Simulation summary

[HSE06-D3(BJ)//r²SCAN+rVV10 with a ωB97M-V cluster correction] Si(100)-(2×1):F with one F on each dimer atom, etch step (*Ge)SiF3 + F(g) → *Ge• + SiF4(g) (F• breaking the last Si-Ge back bond, from the Si side; once the site has reacted with 2 F2; Ge in place of two of the site's Si neighbours), periodic surface cell, 1.18 nm² in area (remark: r2SCAN+rVV10 missed its lab check on barriers; no saddle was found; other bonds change too; semilocal DFT tends to lower or remove radicals' barriers): overall activation energy with desorption included, taken as the largest climb from any state to a later one = 0.45 eV
[RPBE//rev-vdW-DF2] reaction HCOOH* → HCO* + OH* on Ru(0001) precovered with 1.9 (EtCp) per nm², slab area 1.59 × 10⁻¹⁴ cm² per cell: forward activation barrier from the adsorbed reactant = 0.55 eV
[HSE06-D3(BJ)//r²SCAN+rVV10] Si0.5Ge0.5(100)-(2×1) surface, each dimer atom capped by one H, etch step F2(g) → F (on a further Si) + F (on its neighbour Ge and the site's own Ge), with the surface's Ge-Ge (the named bond) parted (the first reaction of F2 near the Ge-Ge back bond of (*Ge)2(*SiH)GeH), periodic surface cell, 1.22 nm² in area (remark: not checked against measurements; one random arrangement of the alloy): product energy with respect to the separated reactants = -4.91 eV
[r2SCAN] amorphous In-Ga-Zn oxide (In:Ga:Zn = 3:1:2), In atom (bonded to 6 O at 2.10 to 2.45 Å), defect-free, quenched sample 2 (remark: such values missed their lab check, which had only other elements; a learned potential made the glass): C_Q (e²qQ/h) of ¹¹⁵In = -245 MHz, EFG asymmetry parameter η = 0.37